At the PBEsol level, a neutral Li interstitial in rock-salt PbTe in Fm-3m (32-atom cell, Pb-rich) shows a formation enthalpy of -0.3 eV.